First-principles data

Q: What does MACE-MPA-0 (machine-learned potential) give for Pd₃Ni₅ in P2/m?
A: The average volume per atom is 12.7 Å³/atom.

Q: What does PET-OMAD-S (machine-learned potential) give for rock-salt lead telluride?
A: The speed of sound (longitudinal, polycrystalline) is 2.808 km s⁻¹, the polycrystalline transverse sound velocity is 1.537 km s⁻¹ and the θD from elastic constants is 158.4 K.
In the lab, PbTe (Fm-3m) shows a longitudinal speed of sound of 2910 m/s, or 2.91 km/s (300 K, ultrasonic pulse-echo), a transverse speed of sound of 1610 m/s (300 K, ultrasonic pulse-echo) and a Debye temperature of 129 K (from fit of thermal expansion V(T), neutron powder diffraction).